{"formula": "a-InGaZnO4 cooled at a rate of 270 × 10¹² K/s", "case": "O atom (bonded to 2 Ga and 1 Zn at 1.84 to 1.95 Å), defect-free, melt-quenched sample 3", "xc": "HSE06 on r²SCAN geometries", "remark": "such values missed their lab check; a learned potential made the glass", "C_Q(¹⁷O) [MHz]": 4.24}